Relaxed structures from a DFT study of Nb on Ta's site at the 1/2⟨111⟩ screw dislocation in Ta (Im-3m)

They can include metastable forms and reference structures, such as a clean host or a free molecule. Learned potentials proposed many of the starting structures, and made any amorphous part.

The defect in the dipole's cell (NbTa404), relaxed in PBEsol with the first 222 atoms held:
405
Lattice="20.1175 -20.9409 1.3583 20.1175 20.9409 -1.3583 0 0 8.5265" pbc="T T T"
Ta 20.804 17.443 -1.094
Ta 11.43 10.471 -0.601
Ta 15.443 8.143 -0.408
Ta 23.48 12.792 -0.355
Ta 19.458 5.823 -0.274
Ta 19.456 10.471 -0.34
Ta 19.46 15.12 -0.248
Ta 6.075 5.815 -0.018
Ta 15.485 -1.178 0.117
Ta 10.098 3.543 0.249
Ta 4.705 -1.177 0.336
Ta 10.095 8.146 0.263
Ta 11.452 -3.509 0.509
Ta 14.115 5.815 0.529
Ta 14.104 10.471 0.475
Ta 26.17 12.791 0.496
Ta 11.443 -8.153 0.598
Ta 18.118 8.146 0.607
Ta 22.138 10.472 0.596
Ta 18.118 12.797 0.62
Ta 8.746 1.156 0.714
Ta 4.737 3.485 0.741
Ta 22.138 15.115 0.682
Ta 18.129 3.491 0.756
Ta 7.401 -5.836 0.891
Ta 14.124 1.143 0.868
Ta 18.154 -1.172 1.024
Ta 8.749 5.826 1.104
Ta 18.168 -5.827 1.238
Ta 3.366 -3.504 1.169
Ta 7.351 -1.213 1.179
Ta 22.187 -12.796 1.279
Ta 18.167 -10.471 1.303
Ta 22.187 -8.145 1.292
Ta 14.141 -3.52 1.258
Ta 26.201 -10.47 1.424
Ta 14.135 -8.151 1.41
Ta 12.771 8.145 1.365
Ta 3.385 1.16 1.489
Ta 12.771 3.489 1.484
Ta 16.779 10.472 1.513
Ta 10.095 -5.832 1.634
Ta 10.096 -1.192 1.639
Ta 16.785 5.818 1.579
Ta 20.797 8.15 1.568
Ta 20.796 12.794 1.581
Ta 24.825 15.109 1.56
Ta 20.804 17.443 1.748
Ta 16.803 1.158 1.829
Ta 7.421 3.49 1.853
Ta 6.049 -3.521 2.023
Ta 20.845 -15.119 2.147
Ta 16.823 -3.507 2.117
Ta 12.84 -1.213 2.105
Ta 20.849 -10.471 2.239
Ta 20.847 -5.822 2.173
Ta 11.442 5.825 2.249
Ta 11.43 10.471 2.241
Ta 24.862 -12.799 2.291
Ta 16.826 -8.151 2.261
Ta 2.035 -1.172 2.281
Ta 12.789 -5.837 2.379
Ta 6.066 1.143 2.444
Ta 15.443 8.143 2.435
Ta 28.875 -10.47 2.5
Ta 19.456 10.471 2.502
Ta 23.48 12.792 2.488
Ta 11.444 1.152 2.59
Ta 15.453 3.483 2.594
Ta 19.458 5.823 2.568
Ta 19.46 15.12 2.594
Ta 8.746 -8.153 2.663
Ta 8.739 -3.509 2.764
Ta 6.075 5.815 2.825
Ta 19.502 -3.498 3.03
Ta 15.485 -1.178 2.959
Ta 23.519 -15.124 3.134
Ta 10.098 3.543 3.091
Ta 10.095 8.146 3.105
Ta 19.509 -12.793 3.16
Ta 23.526 -10.471 3.228
Ta 19.508 -8.149 3.173
Ta 15.482 -5.833 3.197
Ta 4.705 -1.177 3.178
Ta 14.104 10.471 3.317
Ta 26.17 12.791 3.339
Ta 27.534 -12.796 3.361
Ta 11.443 -8.153 3.44
Ta 11.452 -3.509 3.352
Ta 14.115 5.815 3.371
Ta 18.118 8.146 3.449
Ta 22.138 10.472 3.438
Ta 18.118 12.796 3.462
Ta 22.138 15.115 3.524
Ta 8.746 1.156 3.556
Ta 4.737 3.485 3.583
Ta 18.129 3.491 3.598
Ta 7.401 -5.836 3.733
Ta 14.124 1.143 3.71
Ta 22.175 -17.45 3.944
Ta 18.154 -1.172 3.866
Ta 8.749 5.826 3.946
Ta 3.366 -3.504 4.011
Ta 7.351 -1.213 4.021
Ta 22.187 -12.796 4.121
Ta 18.167 -10.471 4.145
Ta 22.187 -8.145 4.134
Ta 18.168 -5.827 4.08
Ta 14.141 -3.52 4.1
Ta 12.771 8.145 4.207
Ta 26.201 -10.47 4.266
Ta 14.135 -8.151 4.252
Ta 3.385 1.16 4.331
Ta 12.771 3.489 4.326
Ta 16.785 5.818 4.422
Ta 20.797 8.15 4.41
Ta 16.779 10.472 4.355
Ta 20.796 12.794 4.423
Ta 24.825 15.109 4.402
Ta 10.095 -5.832 4.476
Ta 10.096 -1.192 4.481
Ta 20.804 17.443 4.59
Ta 16.803 1.158 4.671
Ta 7.421 3.49 4.695
Ta 6.049 -3.521 4.865
Ta 12.84 -1.213 4.947
Ta 20.845 -15.119 4.989
Ta 20.846 -5.822 5.015
Ta 16.823 -3.507 4.959
Ta 24.862 -12.799 5.134
Ta 20.849 -10.471 5.081
Ta 16.826 -8.151 5.103
Ta 2.035 -1.172 5.123
Ta 11.441 5.825 5.091
Ta 11.43 10.471 5.083
Ta 12.789 -5.837 5.221
Ta 28.875 -10.47 5.342
Ta 6.066 1.143 5.286
Ta 15.443 8.143 5.277
Ta 19.456 10.471 5.344
Ta 23.48 12.792 5.33
Ta 11.444 1.152 5.432
Ta 15.453 3.483 5.436
Ta 19.458 5.823 5.41
Ta 19.46 15.12 5.436
Ta 8.746 -8.153 5.505
Ta 8.739 -3.509 5.606
Ta 6.075 5.815 5.667
Ta 15.485 -1.178 5.801
Ta 19.502 -3.498 5.872
Ta 10.098 3.543 5.934
Ta 10.094 8.146 5.947
Ta 23.519 -15.124 5.976
Ta 19.509 -12.793 6.002
Ta 19.508 -8.149 6.015
Ta 15.482 -5.833 6.039
Ta 4.705 -1.177 6.02
Ta 23.526 -10.471 6.07
Ta 27.534 -12.796 6.204
Ta 11.452 -3.509 6.194
Ta 14.115 5.815 6.213
Ta 14.104 10.471 6.159
Ta 26.17 12.791 6.181
Ta 11.443 -8.153 6.282
Ta 18.118 8.146 6.291
Ta 22.138 10.472 6.28
Ta 18.118 12.796 6.304
Ta 8.746 1.156 6.398
Ta 4.736 3.485 6.425
Ta 18.129 3.491 6.441
Ta 22.138 15.115 6.365
Ta 7.401 -5.836 6.575
Ta 14.124 1.143 6.553
Ta 18.154 -1.172 6.708
Ta 22.175 -17.45 6.786
Ta 8.749 5.826 6.788
Ta 18.168 -5.827 6.922
Ta 3.366 -3.504 6.854
Ta 14.141 -3.52 6.942
Ta 7.351 -1.213 6.863
Ta 22.187 -12.796 6.963
Ta 18.167 -10.471 6.987
Ta 22.187 -8.145 6.976
Ta 12.771 8.145 7.049
Ta 26.201 -10.47 7.108
Ta 14.135 -8.151 7.094
Ta 3.385 1.16 7.173
Ta 12.771 3.489 7.168
Ta 16.779 10.472 7.197
Ta 24.825 15.109 7.244
Ta 10.095 -5.832 7.318
Ta 10.096 -1.192 7.323
Ta 16.785 5.818 7.263
Ta 20.797 8.15 7.252
Ta 20.796 12.794 7.264
Ta 16.803 1.158 7.513
Ta 7.421 3.49 7.536
Ta 6.049 -3.521 7.707
Ta 20.845 -15.119 7.831
Ta 16.823 -3.507 7.802
Ta 12.839 -1.213 7.789
Ta 20.849 -10.471 7.924
Ta 16.826 -8.151 7.946
Ta 20.847 -5.822 7.858
Ta 11.442 5.825 7.933
Ta 24.862 -12.799 7.976
Ta 2.035 -1.172 7.965
Ta 12.789 -5.837 8.063
Ta 6.066 1.143 8.128
Ta 28.875 -10.47 8.185
Ta 8.746 -8.153 8.347
Ta 11.444 1.152 8.274
Ta 15.453 3.483 8.277
Ta 8.739 -3.509 8.448
Ta 19.502 -3.498 8.715
Ta 23.519 -15.124 8.819
Ta 19.508 -12.793 8.845
Ta 23.526 -10.471 8.913
Ta 19.508 -8.149 8.858
Ta 15.482 -5.833 8.882
Ta 27.534 -12.796 9.046
Ta 22.175 -17.45 9.629
Ta 27.516 10.472 -0.531
Ta 23.48 8.151 -0.362
Ta 15.443 12.799 -0.393
Ta 23.483 3.507 -0.217
Ta 19.477 1.165 -0.065
Ta 34.253 3.52 -0.124
Ta 19.476 19.778 -0.01
Nb 30.206 1.188 0.271
Ta 30.21 5.833 0.266
Ta 27.534 -3.49 0.417
Ta 36.919 -1.159 0.407
Ta 27.534 -8.144 0.535
Ta 26.17 8.153 0.489
Ta 26.168 3.52 0.641
Ta 32.946 1.215 0.717
Ta 22.138 5.827 0.661
Ta 31.557 -5.826 0.794
Ta 18.13 17.452 0.796
Ta 22.153 1.173 0.876
Ta 26.184 -1.142 1.035
Ta 32.905 5.839 1.009
Ta 22.177 -3.489 1.144
Ta 18.167 -15.115 1.217
Ta 35.569 -3.484 1.156
Ta 31.557 -1.168 1.173
Ta 28.863 8.155 1.301
Ta 14.135 -12.789 1.403
Ta 26.19 -5.815 1.37
Ta 28.856 3.514 1.391
Ta 12.771 12.797 1.379
Ta 24.823 5.833 1.544
Ta 24.824 10.472 1.48
Ta 10.094 -10.469 1.629
Ta 30.212 -8.146 1.636
Ta 30.207 -3.544 1.649
Ta 35.597 1.179 1.559
Ta 16.787 15.125 1.606
Ta 20.804 3.499 1.711
Ta 24.823 1.179 1.784
Ta 20.829 -19.777 1.908
Ta 34.231 -5.815 1.915
Ta 20.83 -1.163 1.965
Ta 31.569 3.518 1.985
Ta 16.821 -17.437 2.087
Ta 24.853 -3.482 2.149
Ta 31.56 8.155 2.079
Ta 28.858 -1.16 2.168
Ta 16.825 -12.792 2.254
Ta 24.862 -8.143 2.307
Ta 34.237 -1.142 2.291
Ta 27.516 10.472 2.311
Ta 12.789 -10.47 2.43
Ta 27.517 5.837 2.362
Ta 15.443 12.8 2.449
Ta 28.864 -5.826 2.492
Ta 38.27 1.172 2.459
Ta 23.48 8.151 2.48
Ta 27.468 1.214 2.639
Ta 23.483 3.507 2.625
Ta 34.256 3.522 2.718
Ta 19.477 1.164 2.777
Ta 19.476 19.778 2.832
Ta 32.885 -3.49 2.885
Ta 23.504 -1.156 2.915
Ta 19.5 -17.442 2.993
Ta 30.208 1.196 3.108
Ta 30.209 5.836 3.109
Ta 15.481 -15.108 3.181
Ta 23.52 -5.817 3.162
Ta 36.919 -1.158 3.249
Ta 15.481 -10.47 3.261
Ta 27.534 -3.489 3.259
Ta 26.17 8.152 3.331
Ta 27.534 -8.144 3.377
Ta 26.166 3.522 3.483
Ta 22.138 5.827 3.503
Ta 31.557 -5.825 3.636
Ta 32.952 1.215 3.557
Ta 18.131 17.451 3.638
Ta 22.152 1.173 3.719
Ta 26.184 -1.142 3.879
Ta 32.905 5.838 3.852
Ta 22.177 -3.489 3.986
Ta 35.57 -3.484 3.998
Ta 31.556 -1.157 4.015
Ta 18.167 -15.114 4.059
Ta 28.863 8.156 4.143
Ta 14.136 -12.789 4.246
Ta 26.191 -5.814 4.213
Ta 28.855 3.512 4.231
Ta 12.771 12.797 4.221
Ta 24.824 10.471 4.322
Ta 35.6 1.178 4.402
Ta 24.823 5.834 4.386
Ta 16.787 15.125 4.448
Ta 10.094 -10.469 4.471
Ta 30.212 -8.145 4.478
Ta 30.208 -3.542 4.492
Ta 24.824 1.179 4.627
Ta 20.803 3.499 4.554
Ta 20.829 -19.777 4.75
Ta 34.231 -5.814 4.758
Ta 20.83 -1.163 4.807
Ta 31.566 3.51 4.824
Ta 16.822 -17.436 4.93
Ta 31.56 8.156 4.921
Ta 24.852 -3.482 4.992
Ta 28.867 -1.152 5.008
Ta 16.825 -12.791 5.096
Ta 24.862 -8.143 5.149
Ta 34.239 -1.144 5.132
Ta 27.517 5.839 5.204
Ta 27.516 10.472 5.154
Ta 12.79 -10.47 5.272
Ta 28.864 -5.825 5.334
Ta 38.271 1.173 5.301
Ta 23.479 8.152 5.322
Ta 15.443 12.799 5.291
Ta 27.471 1.215 5.484
Ta 23.483 3.507 5.467
Ta 19.477 1.164 5.62
Ta 34.257 3.522 5.56
Ta 32.886 -3.491 5.727
Ta 19.476 19.778 5.674
Ta 19.501 -17.442 5.835
Ta 23.505 -1.156 5.757
Ta 30.212 5.836 5.949
Ta 15.482 -15.108 6.023
Ta 23.52 -5.817 6.005
Ta 30.21 1.196 5.956
Ta 15.481 -10.471 6.104
Ta 27.535 -3.488 6.101
Ta 36.92 -1.158 6.092
Ta 27.534 -8.144 6.219
Ta 26.17 8.152 6.173
Ta 26.165 3.521 6.326
Ta 22.138 5.828 6.345
Ta 32.955 1.213 6.401
Ta 31.557 -5.826 6.478
Ta 18.13 17.451 6.48
Ta 22.153 1.173 6.561
Ta 26.185 -1.141 6.721
Ta 32.905 5.835 6.694
Ta 22.177 -3.489 6.828
Ta 35.57 -3.484 6.84
Ta 18.167 -15.114 6.902
Ta 31.563 -1.165 6.857
Ta 28.863 8.155 6.985
Ta 14.135 -12.79 7.087
Ta 26.191 -5.815 7.055
Ta 28.851 3.52 7.07
Ta 12.771 12.797 7.063
Ta 35.6 1.178 7.246
Ta 24.823 5.834 7.228
Ta 24.825 10.471 7.164
Ta 10.094 -10.469 7.313
Ta 30.211 -8.146 7.32
Ta 30.209 -3.543 7.334
Ta 16.787 15.125 7.29
Ta 20.804 3.499 7.396
Ta 24.825 1.18 7.47
Ta 20.829 -19.777 7.592
Ta 34.232 -5.815 7.6
Ta 20.83 -1.163 7.65
Ta 31.564 3.51 7.664
Ta 16.821 -17.436 7.772
Ta 24.853 -3.482 7.834
Ta 28.863 -1.162 7.848
Ta 31.56 8.155 7.763
Ta 16.825 -12.791 7.938
Ta 24.862 -8.143 7.991
Ta 34.238 -1.143 7.975
Ta 27.516 5.84 8.047
Ta 12.79 -10.47 8.114
Ta 38.27 1.172 8.143
Ta 28.864 -5.825 8.176
Ta 27.474 1.214 8.325
Ta 32.886 -3.491 8.57
Ta 23.505 -1.157 8.599
Ta 19.501 -17.442 8.678
Ta 23.52 -5.817 8.847
Ta 15.481 -15.109 8.866
Ta 15.481 -10.47 8.946

The defect in the dipole's cell (NbTa404), relaxed in PBEsol with the first 222 atoms held:
405
Lattice="20.1175 -20.9409 1.3583 20.1175 20.9409 -1.3583 0 0 8.5265" pbc="T T T"
Ta 20.804 17.443 -1.094
Ta 27.516 10.471 -0.531
Ta 23.479 8.151 -0.363
Ta 23.48 12.792 -0.355
Ta 19.458 5.823 -0.274
Ta 19.456 10.471 -0.34
Ta 19.476 1.164 -0.065
Ta 19.476 19.778 -0.01
Ta 15.485 -1.178 0.117
Ta 10.098 3.543 0.249
Ta 4.705 -1.177 0.336
Ta 30.211 5.833 0.265
Ta 11.452 -3.509 0.509
Ta 26.17 8.152 0.489
Ta 26.17 12.791 0.496
Ta 11.443 -8.153 0.598
Ta 18.118 8.146 0.607
Ta 22.138 10.472 0.596
Ta 8.746 1.156 0.714
Ta 4.737 3.485 0.741
Ta 22.137 5.828 0.661
Ta 22.138 15.115 0.682
Ta 18.129 3.491 0.756
Ta 7.401 -5.836 0.891
Ta 14.124 1.143 0.868
Ta 18.154 -1.172 1.024
Ta 32.905 5.837 1.008
Ta 18.167 -15.114 1.217
Ta 3.366 -3.504 1.169
Ta 7.351 -1.213 1.179
Ta 18.167 -10.471 1.303
Ta 14.141 -3.52 1.258
Ta 28.863 8.154 1.301
Ta 14.135 -12.79 1.402
Ta 14.135 -8.151 1.41
Ta 3.385 1.16 1.489
Ta 12.771 3.489 1.484
Ta 24.823 5.833 1.543
Ta 24.824 10.471 1.48
Ta 10.094 -10.47 1.628
Ta 10.095 -5.832 1.634
Ta 10.096 -1.192 1.639
Ta 16.785 5.818 1.579
Ta 20.797 8.15 1.568
Ta 20.796 12.794 1.581
Ta 24.825 15.109 1.56
Ta 20.803 3.499 1.711
Ta 20.804 17.443 1.748
Ta 16.803 1.158 1.829
Ta 20.829 -19.777 1.908
Ta 7.421 3.49 1.853
Ta 6.049 -3.521 2.023
Ta 16.822 -17.436 2.087
Ta 20.845 -15.119 2.147
Ta 16.823 -3.507 2.117
Ta 12.84 -1.213 2.105
Ta 31.56 8.154 2.078
Ta 16.825 -12.791 2.253
Ta 16.826 -8.151 2.261
Ta 2.035 -1.172 2.281
Ta 27.516 10.471 2.311
Ta 12.789 -10.47 2.43
Ta 12.789 -5.837 2.379
Ta 6.066 1.143 2.444
Ta 27.517 5.838 2.362
Ta 38.271 1.172 2.46
Ta 23.479 8.151 2.48
Ta 19.456 10.471 2.502
Ta 23.48 12.792 2.488
Ta 11.444 1.152 2.59
Ta 15.453 3.483 2.594
Ta 19.458 5.823 2.568
Ta 8.746 -8.153 2.663
Ta 8.739 -3.509 2.764
Ta 19.476 1.164 2.777
Ta 19.476 19.778 2.833
Ta 19.501 -17.442 2.993
Ta 15.485 -1.178 2.959
Ta 10.098 3.543 3.091
Ta 30.211 5.833 3.107
Ta 15.48 -15.108 3.181
Ta 19.509 -12.793 3.16
Ta 15.482 -5.833 3.197
Ta 4.705 -1.177 3.178
Ta 15.481 -10.47 3.261
Ta 26.17 8.152 3.331
Ta 26.17 12.791 3.339
Ta 11.443 -8.153 3.44
Ta 11.452 -3.509 3.352
Ta 18.118 8.146 3.449
Ta 22.138 10.472 3.438
Ta 22.137 5.828 3.503
Ta 22.138 15.115 3.524
Ta 8.746 1.156 3.556
Ta 4.737 3.485 3.583
Ta 18.129 3.491 3.598
Ta 7.401 -5.836 3.733
Ta 14.124 1.143 3.71
Ta 32.905 5.837 3.85
Ta 22.175 -17.45 3.944
Ta 18.154 -1.172 3.866
Ta 3.366 -3.504 4.011
Ta 7.351 -1.213 4.021
Ta 18.167 -15.114 4.059
Ta 18.167 -10.471 4.145
Ta 14.141 -3.52 4.1
Ta 28.863 8.154 4.143
Ta 14.135 -12.79 4.245
Ta 14.135 -8.151 4.252
Ta 3.385 1.16 4.331
Ta 12.771 3.489 4.326
Ta 24.824 10.471 4.322
Ta 16.785 5.818 4.422
Ta 24.823 5.833 4.386
Ta 20.797 8.15 4.41
Ta 20.796 12.794 4.423
Ta 24.825 15.109 4.402
Ta 10.094 -10.47 4.47
Ta 10.095 -5.832 4.476
Ta 10.096 -1.192 4.481
Ta 20.803 3.499 4.553
Ta 20.804 17.443 4.59
Ta 16.803 1.158 4.671
Ta 7.421 3.49 4.695
Ta 20.829 -19.777 4.751
Ta 16.822 -17.436 4.93
Ta 6.049 -3.521 4.865
Ta 12.84 -1.213 4.947
Ta 31.56 8.154 4.92
Ta 20.845 -15.119 4.989
Ta 16.823 -3.507 4.959
Ta 16.824 -12.791 5.095
Ta 16.826 -8.151 5.103
Ta 2.035 -1.172 5.123
Ta 12.789 -5.837 5.221
Ta 27.517 5.837 5.204
Ta 27.516 10.471 5.153
Ta 12.789 -10.47 5.272
Ta 6.066 1.143 5.286
Ta 38.271 1.172 5.302
Ta 23.479 8.151 5.322
Ta 19.456 10.471 5.344
Ta 23.48 12.792 5.33
Ta 11.444 1.152 5.432
Ta 15.453 3.483 5.436
Ta 19.458 5.823 5.41
Ta 8.746 -8.153 5.505
Ta 8.739 -3.509 5.606
Ta 19.476 1.164 5.619
Ta 19.476 19.778 5.675
Ta 19.501 -17.442 5.835
Ta 15.485 -1.178 5.801
Ta 10.098 3.543 5.934
Ta 30.211 5.833 5.949
Ta 15.48 -15.108 6.023
Ta 19.509 -12.793 6.002
Ta 15.482 -5.833 6.039
Ta 4.705 -1.177 6.02
Ta 15.481 -10.47 6.103
Ta 11.452 -3.509 6.194
Ta 26.17 8.152 6.173
Ta 26.17 12.791 6.181
Ta 11.443 -8.153 6.282
Ta 22.137 5.828 6.345
Ta 18.118 8.146 6.291
Ta 22.138 10.472 6.28
Ta 8.746 1.156 6.398
Ta 4.736 3.485 6.425
Ta 18.129 3.491 6.441
Ta 22.138 15.115 6.365
Ta 7.401 -5.836 6.575
Ta 14.124 1.143 6.553
Ta 18.154 -1.172 6.708
Ta 32.905 5.837 6.692
Ta 22.175 -17.45 6.786
Ta 18.167 -15.114 6.901
Ta 3.366 -3.504 6.854
Ta 14.141 -3.52 6.942
Ta 7.351 -1.213 6.863
Ta 18.167 -10.471 6.987
Ta 28.863 8.154 6.985
Ta 14.135 -12.79 7.087
Ta 14.135 -8.151 7.094
Ta 3.385 1.16 7.173
Ta 12.771 3.489 7.168
Ta 24.823 5.833 7.227
Ta 24.824 10.471 7.163
Ta 24.825 15.109 7.244
Ta 10.094 -10.47 7.313
Ta 10.095 -5.832 7.318
Ta 10.096 -1.192 7.323
Ta 16.785 5.818 7.263
Ta 20.797 8.15 7.252
Ta 20.796 12.794 7.264
Ta 20.803 3.499 7.395
Ta 16.803 1.158 7.513
Ta 7.421 3.49 7.536
Ta 20.829 -19.777 7.593
Ta 6.049 -3.521 7.707
Ta 16.822 -17.436 7.772
Ta 20.845 -15.119 7.831
Ta 16.823 -3.507 7.802
Ta 12.839 -1.213 7.789
Ta 31.56 8.154 7.762
Ta 16.824 -12.791 7.938
Ta 16.826 -8.151 7.946
Ta 2.035 -1.172 7.965
Ta 27.517 5.838 8.046
Ta 12.789 -10.47 8.114
Ta 12.789 -5.837 8.063
Ta 6.066 1.143 8.128
Ta 38.271 1.173 8.144
Ta 8.746 -8.153 8.347
Ta 11.444 1.152 8.274
Ta 15.453 3.483 8.277
Ta 8.739 -3.509 8.448
Ta 19.501 -17.442 8.678
Ta 19.508 -12.793 8.845
Ta 15.48 -15.108 8.865
Ta 15.481 -10.47 8.946
Ta 15.482 -5.833 8.882
Ta 22.175 -17.45 9.629
Ta 11.431 10.469 -0.601
Ta 15.443 8.143 -0.407
Ta 15.443 12.799 -0.393
Ta 23.482 3.507 -0.219
Ta 19.46 15.12 -0.248
Ta 34.257 3.521 -0.124
Ta 6.075 5.816 -0.018
Ta 30.209 1.192 0.262
Ta 10.095 8.147 0.264
Ta 27.538 -3.5 0.412
Ta 36.921 -1.158 0.409
Ta 27.539 -8.133 0.53
Ta 14.115 5.815 0.53
Ta 14.104 10.471 0.476
Ta 26.166 3.52 0.639
Ta 18.118 12.797 0.621
Ta 32.955 1.214 0.72
Ta 31.557 -5.823 0.797
Ta 18.131 17.451 0.797
Ta 22.152 1.172 0.875
Ta 26.184 -1.145 1.028
Ta 22.176 -3.49 1.143
Ta 8.749 5.826 1.104
Ta 18.168 -5.827 1.238
Ta 35.569 -3.484 1.157
Ta 31.561 -1.153 1.189
Ta 22.188 -12.796 1.279
Ta 22.188 -8.145 1.292
Ta 26.204 -10.468 1.422
Ta 26.178 -5.815 1.378
Ta 28.854 3.51 1.389
Ta 12.771 8.145 1.366
Ta 12.774 12.798 1.382
Ta 16.779 10.471 1.513
Ta 30.219 -8.151 1.646
Ta 35.601 1.178 1.562
Ta 16.786 15.125 1.607
Ta 30.214 -3.535 1.664
Ta 24.822 1.178 1.781
Ta 34.23 -5.814 1.917
Ta 20.829 -1.164 1.964
Ta 31.567 3.509 1.977
Ta 24.852 -3.481 2.146
Ta 20.85 -10.47 2.239
Ta 20.846 -5.822 2.173
Ta 28.86 -1.151 2.153
Ta 11.442 5.825 2.249
Ta 11.43 10.472 2.243
Ta 24.864 -12.798 2.291
Ta 24.862 -8.145 2.307
Ta 34.241 -1.142 2.296
Ta 15.443 8.143 2.435
Ta 15.445 12.799 2.449
Ta 28.875 -10.471 2.501
Ta 28.866 -5.825 2.487
Ta 27.467 1.213 2.635
Ta 23.482 3.507 2.623
Ta 19.46 15.12 2.594
Ta 34.257 3.521 2.718
Ta 6.075 5.815 2.824
Ta 32.887 -3.488 2.89
Ta 23.503 -1.157 2.911
Ta 19.502 -3.498 3.03
Ta 23.52 -15.124 3.134
Ta 30.21 1.194 3.105
Ta 10.095 8.146 3.106
Ta 23.527 -10.471 3.227
Ta 19.508 -8.149 3.173
Ta 23.519 -5.818 3.162
Ta 27.536 -3.491 3.251
Ta 36.921 -1.159 3.252
Ta 14.105 10.471 3.319
Ta 27.535 -12.796 3.361
Ta 27.535 -8.142 3.371
Ta 14.115 5.815 3.372
Ta 26.165 3.521 3.481
Ta 18.119 12.796 3.463
Ta 31.558 -5.823 3.636
Ta 32.955 1.213 3.562
Ta 18.131 17.452 3.639
Ta 22.152 1.173 3.717
Ta 26.183 -1.144 3.87
Ta 8.749 5.826 3.946
Ta 22.176 -3.489 3.985
Ta 35.57 -3.483 4
Ta 31.558 -1.157 4.031
Ta 22.188 -12.796 4.121
Ta 22.187 -8.146 4.134
Ta 18.169 -5.827 4.08
Ta 26.192 -5.815 4.215
Ta 28.854 3.511 4.231
Ta 12.771 8.146 4.208
Ta 12.772 12.794 4.224
Ta 26.202 -10.47 4.266
Ta 35.601 1.178 4.405
Ta 16.78 10.471 4.355
Ta 16.787 15.125 4.449
Ta 30.211 -8.143 4.484
Ta 30.207 -3.545 4.502
Ta 24.822 1.179 4.622
Ta 34.232 -5.814 4.759
Ta 20.83 -1.164 4.806
Ta 31.567 3.509 4.819
Ta 20.847 -5.822 5.015
Ta 24.85 -3.483 4.987
Ta 28.86 -1.15 4.994
Ta 24.863 -12.799 5.133
Ta 20.85 -10.471 5.081
Ta 24.86 -8.142 5.147
Ta 34.239 -1.143 5.138
Ta 11.441 5.825 5.091
Ta 11.429 10.473 5.086
Ta 28.877 -10.471 5.342
Ta 28.864 -5.825 5.341
Ta 15.443 8.144 5.277
Ta 15.443 12.799 5.292
Ta 19.46 15.12 5.436
Ta 27.467 1.214 5.477
Ta 23.482 3.507 5.465
Ta 34.256 3.52 5.56
Ta 32.885 -3.487 5.731
Ta 6.075 5.816 5.667
Ta 23.503 -1.157 5.753
Ta 19.502 -3.498 5.872
Ta 30.21 1.192 5.947
Ta 10.095 8.148 5.949
Ta 23.52 -15.124 5.976
Ta 19.509 -8.149 6.015
Ta 23.521 -5.817 6.005
Ta 23.527 -10.471 6.07
Ta 27.528 -3.482 6.09
Ta 36.921 -1.159 6.094
Ta 27.535 -12.796 6.203
Ta 27.528 -8.151 6.21
Ta 14.115 5.815 6.214
Ta 14.104 10.472 6.16
Ta 26.165 3.52 6.324
Ta 18.118 12.796 6.305
Ta 32.954 1.211 6.404
Ta 31.571 -5.825 6.474
Ta 18.13 17.452 6.481
Ta 22.152 1.173 6.559
Ta 26.182 -1.139 6.713
Ta 22.176 -3.489 6.827
Ta 35.57 -3.484 6.841
Ta 8.749 5.826 6.788
Ta 18.168 -5.827 6.922
Ta 31.556 -1.161 6.873
Ta 22.188 -12.795 6.963
Ta 22.188 -8.146 6.977
Ta 12.771 8.145 7.05
Ta 26.201 -10.471 7.11
Ta 26.192 -5.814 7.055
Ta 28.854 3.51 7.074
Ta 12.77 12.799 7.066
Ta 35.6 1.178 7.247
Ta 16.779 10.471 7.197
Ta 30.208 -8.134 7.325
Ta 30.204 -3.556 7.342
Ta 16.787 15.125 7.291
Ta 24.822 1.179 7.465
Ta 34.234 -5.814 7.603
Ta 20.829 -1.163 7.648
Ta 31.567 3.508 7.661
Ta 24.854 -3.484 7.83
Ta 28.862 -1.159 7.838
Ta 20.849 -10.471 7.923
Ta 20.846 -5.822 7.857
Ta 11.441 5.825 7.933
Ta 24.863 -12.798 7.976
Ta 24.864 -8.141 7.99
Ta 34.239 -1.144 7.98
Ta 28.876 -10.464 8.185
Nb 28.864 -5.821 8.175
Ta 27.468 1.211 8.32
Ta 32.884 -3.49 8.574
Ta 23.504 -1.158 8.596
Ta 19.503 -3.498 8.714
Ta 23.52 -15.124 8.818
Ta 23.517 -5.817 8.845
Ta 23.527 -10.47 8.912
Ta 19.509 -8.15 8.857
Ta 27.536 -12.795 9.046
